When Si(100)(2×1)-H (one H atop each dimer atom) with 5.1 F per nm² substituted for H (1.18 nm² cell) is calculated with r2SCAN+rVV10, the mean Bader charge per added fluorine atom bonded to 1 Si is -0.87 e and the average F–Si bond length of added F bonded to 1 Si is 1.605 Å.

When a rearranged form of bare monoclinic HfO2(001), after adsorbing 2.8 HF per nm² (1.05 nm² cell) is calculated with r2SCAN+rVV10 (remark: a rebuilt layer, which a real surface needn't reach), the mean Bader charge per added fluorine atom bonded to 2 Hf is -0.78 e and the average F–Hf bond length of added F bonded to 2 Hf is 2.154 Å.

We ran r2SCAN+rVV10 on initially bare anatase TiO2(101), after adsorbing 7.8 HCl per nm² (1.16 nm² cell) and found that its mean Bader charge per added hydrogen atom bonded to 1 O is 0.64 e and its average H–O bond length of added H bonded to 1 O is 0.972 Å.

We ran r2SCAN+rVV10 on initially bare bixbyite In2O3(111), after adsorbing 6.8 HBr per nm² (1.78 nm² cell) (remark: a rebuilt layer, which a real surface needn't reach) and found that its mean Bader charge per added bromine atom bonded to 1 In is -0.54 e and its average Br–In bond length of added Br bonded to 1 In is 2.509 Å.

We ran r2SCAN+rVV10 on amorphous InGaZnO4 with 7.7 HCl nm⁻² adsorbed on the clean surface (1.16 nm² cell) (remark: a rebuilt layer, which a real surface needn't reach; one patch of a glass that a learned potential made) and found that its mean Bader charge per added hydrogen atom bonded to 1 O is 0.62 e and its average H–O bond length of added H bonded to 1 O is 0.980 Å.

We ran r2SCAN+rVV10 on a reorganized amorphous SiO2 surface with OH termination after HF adsorption to a coverage of 4.1 nm⁻² (1.45 nm² cell) (remark: a rebuilt layer, which a real surface needn't reach; one patch of a glass that a learned potential made) and found that its mean Bader charge per added fluorine atom bonded to 1 Si is -0.86 e and its average F–Si bond length of added F bonded to 1 Si is 1.579 Å.

When initially unpassivated aluminum (110) surface with bromine adsorbed to an areal density of 8.9 atoms/nm² (0.90 nm² cell) is calculated with r2SCAN+rVV10 (remark: a rebuilt layer, which a real surface needn't reach), the mean Bader charge per added bromine atom bonded to 1 Al is -0.77 e and the average Br–Al bond length of added Br bonded to 1 Al is 2.270 Å.

When a rearranged bare (010)-oriented beta-Ga2O3 surface that has adsorbed 5.1 × 10¹⁴ HBr molecules/cm² (1.37 nm² cell) is calculated with r2SCAN+rVV10 (remark: a rebuilt layer, which a real surface needn't reach), the mean Bader charge per added bromine atom bonded to 1 Ga is -0.55 e and the average Br–Ga bond length of added Br bonded to 1 Ga is 2.351 Å.